Within rev-vdW-DF2//r2SCAN+rVV10, the reaction Al(Me2amd)* + H(Me2amd)(g) → Al(Me2amd)2* + H* (on O) (Me2amd = N,N'-dimethylacetamidinate) at a top Al atom (originally bonded to 3 O) on adsorbate-free amorphous Al₂O₃ (surface area of 1.11 nm² per cell) (remark: not checked against measurements; a state may be metastable; crowded by its periodic images; one patch of a glass that a learned potential made) is found to have a reaction energy of ligand uptake of -1.07 eV. The reaction La(NMe2)2* + F* + Ga(NMe2)3(g) → La(NMe2)3* + GaF(NMe2)2(g) at a top La atom (originally bonded to 9 F) on (0001)-oriented LaF₃ surface (surface area of 1.33 nm² per cell) was studied in HSE06-D3(BJ)//r2SCAN+rVV10 (remark: not checked against measurements; a state may be metastable), where its reaction energy of ligand uptake equals 1.37 eV. Within ωB97M-V//r2SCAN+rVV10, the reaction Hf(SCH3)* + CH3SH(g) → Hf(SCH3)2* + H* (on O) at a top Hf atom (originally bonded to 6 O) on bare monoclinic HfO2(-111) (1.31 nm² cell) (remark: not checked against measurements) is found to have a reaction energy of ligand uptake of -1.48 eV. Within r2SCAN+rVV10, the reaction Ga* + F* + H(Me2amd)(g) → Ga(Me2amd)* + HF(g) (Me2amd = N,N'-dimethylacetamidinate) at a top Ga atom (originally bonded to 3 F and 2 O) on (010) surface of fluorinated β-Ga₂O₃, 11.6 F atoms/nm² (surface area of 1.37 nm² per cell) (remark: not checked against measurements; the surface is metastable, as it has a lower form) is found to have a reaction energy of ligand uptake of -1.38 eV. Within RPBE//r2SCAN+rVV10, the reaction Al(py)* + pyridine(g) → Al(py)2* (py = pyridine) at the added Al atom (originally bonded to 5 F) on α-AlF3(01-12) with one added AlF3 unit (1.92 nm² cell) (remark: not checked against measurements; a state may be metastable; crowded by its periodic images) is found to have a reaction energy of ligand uptake of -0.78 eV. Within RPBE//r2SCAN+rVV10, the reaction Zr(C2H5)3* + F* + Zn(C2H5)2(g) → Zr(C2H5)4* + ZnF(C2H5)(g) at a top Zr atom (originally bonded to already come out onto the surface, 6.4 Å from its site, and has 6 F) on F-terminated m-ZrO₂(1̄11) (18.0 F nm⁻²) (surface: rebuilt, cell area: 1.33 nm²) (remark: not checked against measurements; includes a rearrangement of the surface; the surface has many rebuilt forms, and lower ones may exist; the surface is metastable, as it has a lower form) is found to have a reaction energy of ligand uptake of 1.71 eV. Within HSE06-D3(BJ)//r2SCAN+rVV10, the reaction Cu* + HCOOH(g) → Cu(HCOO)* + H* (on O) at a top Cu atom (originally bonded to 1 O) on (111)-oriented Cu₂O with a clean surface (surface area of 1.24 nm² per cell) (remark: not checked against measurements) is found to have a reaction energy of ligand uptake of -1.69 eV. The reaction Zr* + F* + Hhfac(g) → Zr(hfac)* + HF(g) at a top Zr atom (originally bonded to 6 F) on β-ZrF₄(100) surface (surface area of 1.54 nm² per cell) was studied in rev-vdW-DF2//r2SCAN+rVV10 (remark: not checked against measurements), where its reaction energy of ligand uptake equals -0.40 eV. Within HSE06-D3(BJ)//r2SCAN+rVV10, the reaction Sn* + F* + HNMe2(g) → Sn(NMe2)* + HF(g) at a top Sn atom (originally bonded to 6 F) on (001)-oriented SnF₄ surface (surface area of 1.65 nm² per cell) (remark: not checked against measurements) is found to have a reaction energy of ligand uptake of -0.05 eV. The reaction Zr(acac)* + F* + Hacac(g) → Zr(acac)2* + HF(g) at the added Zr atom (originally bonded to 6 F) on β-ZrF₄(100) with one added ZrF₄ unit (surface area of 1.54 nm² per cell) was studied in HSE06-D3(BJ)//r2SCAN+rVV10 (remark: not checked against measurements), where its reaction energy of ligand uptake equals -0.61 eV. Within RPBE//r2SCAN+rVV10, the reaction Zn* + F* + Hacnac(g) → Zn(acnac)* + HF(g) (acnac = 4-iminopent-2-en-2-olate) at a top Zn atom (originally bonded to 4 F and 1 O) on F-terminated wurtzite ZnO(101̄0) with 11.9 F/nm² (surface area of 1.34 nm² per cell) (remark: not checked against measurements; the surface is metastable, as it has a lower form) is found to have a reaction energy of ligand uptake of 0.94 eV. Within rev-vdW-DF2//r2SCAN+rVV10, the reaction Ru(HCOO)* + HCOOH(g) → Ru(HCOO)2* + 0.5 H2(g) at the added Ru atom (originally bonded to 3 Ru) on Ru(0001) slab with an adatom (surface area of 1.57 nm² per cell) (remark: not checked against measurements; its electronic state is in doubt) is found to have a reaction energy of ligand uptake of -1.06 eV. Within HSE06-D3(BJ)//r2SCAN+rVV10, the reaction In* + F* + H2(g) → InH* + HF(g) at a top In atom (originally bonded to 3 O and 3 F) on fluorinated bixbyite In2O3(111), with 3.4 F per nm² (1.78 nm² cell) (remark: not checked against measurements; a state may be metastable) is found to have a reaction energy of ligand uptake of 1.39 eV. Within HSE06-D3(BJ)//r2SCAN+rVV10, the reaction Ca(acac)* + F* + Sn(acac)2(g) → Ca(acac)2* + SnF(acac)(g) at a top Ca atom (originally bonded to 7 F) on (111)-oriented CaF₂ surface (surface area of 1.52 nm² per cell) (remark: not checked against measurements; crowded by its periodic images) is found to have a reaction energy of ligand uptake of 0.05 eV. Within RPBE//r2SCAN+rVV10, the reaction MgCl* + F* + SiCl4(g) → MgCl2* + SiFCl3(g) at a top Mg atom (originally bonded to 5 F) on (110)-oriented MgF₂ surface (surface area of 1.58 nm² per cell) (remark: not checked against measurements; a state may be metastable) is found to have a reaction energy of ligand uptake of 0.05 eV. The reaction Ni(hfac)* + Hhfac(g) → Ni(hfac)2* + 0.5 H2(g) at the added Ni atom (originally bonded to 3 Ni) on Ni(111) slab with an adatom (surface area of 1.30 nm² per cell) was studied in RPBE//r2SCAN+rVV10 (remark: not checked against measurements; crowded by its periodic images), where its reaction energy of ligand uptake equals 0.86 eV. The reaction Ga(hfac)* + F* + Hhfac(g) → Ga(hfac)2* + HF(g) at a top Ga atom (originally bonded to 5 F) on amorphous GaF3 (1.39 nm² cell) was studied in RPBE//r2SCAN+rVV10 (remark: not checked against measurements; crowded by its periodic images; one site of one small amorphous model), where its reaction energy of ligand uptake equals 1.49 eV. Within ωB97M-V//r2SCAN+rVV10, the reaction Mg* + Cl* + HNMe2(g) → Mg(NMe2)* + HCl(g) at a top Mg atom (originally bonded to 5 Cl) on (101̄4)-oriented MgCl₂ surface (surface area of 1.56 nm² per cell) (remark: not checked against measurements) is found to have a reaction energy of ligand uptake of 1.09 eV. Within r2SCAN+rVV10, the reaction Sn(acac)3* + F* + Hacac(g) → Sn(acac)4* + HF(g) at a top Sn atom (originally bonded to 5 O and 1 F) on fluorinated (110) surface of rutile SnO₂ bearing 9.3 F atoms per nm² (surface area of 1.29 nm² per cell) (remark: not checked against measurements; a state may be metastable; crowded by its periodic images; sensitive to the slab's thickness) is found to have a reaction energy of ligand uptake of 1.39 eV. Within r2SCAN+rVV10, the reaction Y(NMe2)* + F* + Ga(NMe2)3(g) → Y(NMe2)2* + GaF(NMe2)2(g) at a top Y atom (originally bonded to 8 F) on (010)-oriented YF₃ surface (surface area of 1.66 nm² per cell) (remark: not checked against measurements; a state may be metastable) is found to have a reaction energy of ligand uptake of 0.79 eV. The reaction Hf* + F* + Zn(C2H5)2(g) → Hf(C2H5)* + ZnF(C2H5)(g) at a top Hf atom (originally bonded to 6 F) on amorphous HfF₄ (surface area of 1.39 nm² per cell) was studied in HSE06-D3(BJ)//r2SCAN+rVV10 (remark: not checked against measurements; one site of one small amorphous model), where its reaction energy of ligand uptake equals 0.96 eV. Within RPBE//r2SCAN+rVV10, the reaction Li* + F* + CH4(g) → Li(CH3)* + HF(g) at a top Li atom (originally bonded to 5 F) on (100)-oriented LiF surface (surface area of 1.18 nm² per cell) (remark: not checked against measurements) is found to have a reaction energy of ligand uptake of 3.62 eV.